CH3CH2OH(ads) on Cl-precovered Ru(0001) with an Cl areal density of 5.9 × 10^14 cm⁻², surface cell area 1.02 nm²
functional: r2SCAN+rVV10//rev-vdW-DF2
remark: the same calculation in rev-vdW-DF2 missed its lab check on clean surfaces
adsorption energy E_ads (negative = bound): -1.16 eV
weakening of adsorption relative to the clean surface (positive if weaker): -0.14 eV